| Compound | Symmetry | Functional | CBM effective mass [mₑ] |
|---|---|---|---|
| hexagonal LiO | P63/mmc, hexagonal | DFT (r2SCAN) | 0.93 |